Calculated properties

Formula  System  Functional  Remark  C_Q(¹⁷O) [MHz]
amorphous InGaZnO4 of low density (5.24 g/cm³)  O atom (bonded to 1 In and 2 Ga; 3.13 Å from the defect) at an O vacancy holding two H (charge +2; as one H on metal and a hydroxyl; the missing O was bonded to 2 In and 2 Zn; nearest metals In at 2.0 Å, In at 2.2 Å, Zn at 2.2 Å, Zn at 2.3 Å and Ga at 3.4 Å)  LAK on r2SCAN geometries  such values missed their lab check; a learned potential made the glass  4.62
Ga₂O₃ in the amorphous state  O atom (bonded to 3 Ga at 1.85 to 1.89 Å), quenched structure 2, no defects  r2SCAN with semicore states  such values missed their lab check; a learned potential made the glass  5.37